First-principles data

When unstrained MgAl2O4 (spinel, Fd-3m) is measured, the density is 3.55 g/cm³. When MgAl2O4 spinel [Fd-3m] (-2% uniaxial strain along [001]) is calculated with PBEsol, the density is 3.568 g/cm3, the mean NN distance is 1.911 Å, the distance from oxygen to the closest atom in its first coordination shell is 1.906 Å, the longest O bond length in the first coordination shell is 1.941 Å and the strain averaged over the two transverse directions is 0.748 %.

When tetragonal Al1 Ga2 P2 Sb1 [I-4m2, #119] is calculated with WC, the electron effective mass is 0.10 m_0.